Computed values

compound & case & functional & remark & ΔEB(O 1s) with respect to the pristine-film O average [eV] \\
\hline
amorphous InGaZnO4 of low density (4.75 g/cm³) & O atom (of a hydroxyl; neighbours In at 2.24 Å (which has 6 O), In at 2.25 Å (6 O), In at 2.26 Å (5 O); H at 0.976 Å; 0.98 Å from the defect) at interstitial H (charge -1; as a hydroxyl; nearest metals In at 2.7 Å, In at 2.8 Å, In at 2.8 Å, Ga at 2.8 Å and Ga at 2.9 Å) & r2SCAN ΔSCF & a learned potential made the glass; it may ionize in a larger cell; metals trap two of the electrons, and in HSE06 such forms are almost never as stable as charge +1; includes a lasting rearrangement of the glass; without the cell's charged background, about 0.2 eV higher per unit of positive charge & 1.73 \\